Calculated properties

formula & case & method & remark & isotropic ⁷³Ge hyperfine coupling a [MHz] & axial ⁷³Ge hyperfine coupling b (A∥ = a + 2b) [MHz] \\
\hline
Ge & lattice vacancy (Va_Ge), at the measured lattice, charge -3, spin 1/2, about C1 symmetry, nucleus: Ge with 4 Ge at 2.46 to 2.52 Å, 5.63 Å from the atom with the most spin & r²SCAN on HSE06 geometries & probably depends on the cell's size; sensitive to the k-mesh; the isotropic part lacks core polarization & -7.71 & -1.02 \\
zinc blende Si0.5Ge0.5 & vacant Si site (Va_Si), an ordered alloy, charge +1, spin 1/2, about C3v symmetry, nucleus: Ge with 3 Si at 2.41 Å, with the most spin & PBEsol on HSE06 geometries & sensitive to the k-mesh; rough, as it's sensitive to the k-mesh; the isotropic part lacks core polarization & -145 & -13.6 \\